Computed values

| Compound | Symmetry | System | Functional | Remark | Result |
|---|---|---|---|---|---|
| Rh2AsSb | P21/c, no. 14 | Bi_As, 25% Bi | hybrid DFT (HSE06) | - | density of states within about 0.4 eV of the Fermi energy 0.308 states/eV per atom |
| Ni3Sn2 | C2/m | Al substituting for Sn (6-fold site), 1 in 12 | DFT (r2SCAN) | - | density of states within about 0.4 eV of the Fermi energy 0.525 states/eV per atom |
| Cr6AlP | Pm-3, no. 200 | - | DFT (LDA) | - | density of states within about 0.4 eV of the Fermi energy 0.698 states/eV per atom |
| CrZrCN | R3m, no. 160 | - | DFT (r2SCAN) | not the ground state | density of states within about 0.4 eV of the Fermi energy 0.281 states/eV per atom; near-EF spin polarization 60.06 %; largest atomic spin magnetic moment 2.518 μB |
| SrMnNiAs2 | I-4m2, no. 119 | Fe_Mn, 1 in 5 | DFT-PBEsol | - | density of states within about 0.4 eV of the Fermi energy 0.739 states/eV per atom; near-EF spin polarization 6.71 %; total magnetic moment per cell 12.89 μB; largest atomic spin magnetic moment 2.708 μB |
| Mg4Ag2Cu | R-3m, no. 166 | - | MS1 | - | density of states within about 0.4 eV of the Fermi energy 0.322 states/eV per atom |
| Nb2VSi2 | P4/mbm | - | DFT-PBEsol | - | density of states within about 0.4 eV of the Fermi energy 0.679 states/eV per atom |
| Hf2Pd9Sn | P4/mmm, no. 123 | - | vdW-DF3-opt2 | - | density of states within about 0.4 eV of the Fermi energy 0.165 states/eV per atom |
| chromium aluminium carbide (Cr2AlC) | R3m, no. 160 | Ti_Cr (site 2 of 2), 1 in 14 | hybrid DFT (HSE06) | - | density of states within about 0.4 eV of the Fermi energy 0.401 states/eV per atom |
| Pt5Ag7 | Pm | - | DFT-PBEsol | - | density of states within about 0.4 eV of the Fermi energy 0.493 states/eV per atom |
| HfZrTi2N4 | P4/mmm | neutral Hf vacancy, 32-atom cell | DFT (LDA) | - | density of states within about 0.4 eV of the Fermi energy 0.353 states/eV per atom |
| Hf2Ge | I4/mcm | - | DFT (r2SCAN) | - | density of states within about 0.4 eV of the Fermi energy 0.376 states/eV per atom |
| SrCaNiZn | R3m, no. 160 | neutral Zn_Ni, 28-atom cell | HISS | - | density of states within about 0.4 eV of the Fermi energy 0.543 states/eV per atom |
| Cd3SnS4 | P4/mmm, no. 123 | neutral Vac_S (next to 5 Cd and 1 Sn), 32-atom cell | DFT-PBEsol | - | density of states within about 0.4 eV of the Fermi energy 0.157 states/eV per atom |
| NbW3Mo8 | Cmmm, no. 65 | - | SCAN+rVV10 | - | density of states within about 0.4 eV of the Fermi energy 0.526 states/eV per atom |
| Ni3Au4 | I4/mmm, no. 139 | neutral Ni_Au (12-fold site), 35-atom cell | DFT (r2SCAN) | - | density of states within about 0.4 eV of the Fermi energy 0.748 states/eV per atom; near-EF spin polarization -59.60 %; total magnetic moment per cell 10.83 μB; largest atomic spin magnetic moment 0.791 μB |
| Ru6ZnSi5 | C2/m, no. 12 | As_Si (site 1 of 3), 1 in 10 | hybrid DFT (HSE06) | - | density of states within about 0.4 eV of the Fermi energy 0.174 states/eV per atom |
| Sr2Pt6BSb | R-3m, no. 166 | Ga_B, 1 in 4 | HSE12 | - | density of states within about 0.4 eV of the Fermi energy 0.323 states/eV per atom |
| Nb2CrMn | P4/mmm | - | BEEF-vdW | - | density of states within about 0.4 eV of the Fermi energy 0.751 states/eV per atom |
| Ag3Zn2F8 | C2/m, no. 12 | - | DFT (r2SCAN) | - | density of states within about 0.4 eV of the Fermi energy 0.429 states/eV per atom |
| PtPd3Sb | C2/m, no. 12 | neutral Vac_Pt, 30-atom cell | DFT (r2SCAN) | - | density of states within about 0.4 eV of the Fermi energy 0.605 states/eV per atom |
| CaAu2Al | R-3m | - | SG4 | - | density of states within about 0.4 eV of the Fermi energy 0.449 states/eV per atom |
| Nb3VS6 | P6322, no. 182 | - | DFT-PBEsol | - | density of states within about 0.4 eV of the Fermi energy 0.173 states/eV per atom; near-EF spin polarization 56.23 %; largest atomic spin magnetic moment 1.663 μB |
| Hf5S2Se6Te2 | P3m1, no. 156 | P_Te (site 1 of 2), 1 in 6 | rVV10 | - | density of states within about 0.4 eV of the Fermi energy 0.175 states/eV per atom |
| Pd2Au7CuSn6 | Pm, no. 6 | Ag_Au (site 5 of 7), 14.3% Ag | r2SCAN+D3(BJ) | doubtful: the cells may differ in a second way, such as a distortion that only some of them made, so their differences needn't come from the stated change | density of states within about 0.4 eV of the Fermi energy 0.335 states/eV per atom |
| YRh3Sn2 | P6mm, no. 183 | neutral Vac_Sn, 36-atom cell | DFT-PBEsol | - | density of states within about 0.4 eV of the Fermi energy 0.464 states/eV per atom |
| TaW3MoN5 | P3m1, no. 156 | - | hybrid DFT (HSE06) | - | density of states within about 0.4 eV of the Fermi energy 0.372 states/eV per atom |
| ZrNi5As | P4/mmm, no. 123 | - | DFT (r2SCAN) | - | density of states within about 0.4 eV of the Fermi energy 0.418 states/eV per atom |
| LaZr4Se8 | R-3m | Te substituting for Se (3-fold site), 1 in 16 | DFT-PBEsol | - | density of states within about 0.4 eV of the Fermi energy 0.411 states/eV per atom |
| D022 niobium trialuminide | - | - | hybrid DFT (HSE06) | - | density of states within about 0.4 eV of the Fermi energy 0.120 states/eV per atom |
| Ti2Co3Cu3 | Fmmm, no. 69 | - | hybrid DFT (HSE06) | - | density of states within about 0.4 eV of the Fermi energy 0.264 states/eV per atom |
| Cu2ZnAlTe4 | I-42m, no. 121 | S_Te, 1 in 16 | DFT (LDA) | - | density of states within about 0.4 eV of the Fermi energy 0.439 states/eV per atom |